compound & symmetry & case & theory & remark & result & measured \\
\hline
In2SbBi & #122 & - & DFT (PBEsol) & - & cell volume per atom 36.2 A^3/atom & - \\
Ti2HfBi & #123 & - & MS-B86bl & - & E_form -0.15 eV per atom & - \\
double perovskite Sr2AlTaO6 & #225 & under uniaxial strain of +2.4% in the [001] direction, other dimensions fixed & ωB97X & - & calculated direct gap Eg,dir 10.30 eV; energy difference ΔE with respect to the unstrained lattice 5.563 meV atom⁻¹; uniaxial stress (+ tensile, − compressive) 6.334 GPa & - \\
ordered Mg0.5Hg0.5BeTe2 & #156 & - & PET-MAD-S 1.6 (machine-learned potential) & - & lowest zone-center optical phonon frequency (negative if imaginary) 23.22 cm^-1 & - \\
ordered Sn0.25Ge0.75Se & #6 & - & r2SCAN+rVV10 & doubtful & me* 0.35 m₀ & - \\
CaBeF4 & #88 & - & r2SCAN+D3(BJ)-ATM & - & mean electronic dielectric constant ε∞ 2.139; n∞ (orientational average) 1.462; double refraction (ne − no) 0.005 & CaBeF4 (I41/amd): refractive index = 1.388 (at 589 nm, least principal value) \\
TaRh & P4/mmm & on the lattice of VRh & HSE06 hybrid DFT & - & D(E) averaged from about 0.2 eV below to about 0.2 eV above EF 0.513 states/eV per atom; average Fermi velocity 8.841 10⁵ m/s & - \\
ScAl2N3 & #119 & - & DFT (PBEsol) & without LO-TO splitting & highest phonon wavenumber at q = 0 (without LO–TO splitting) 746 cm^-1 & - \\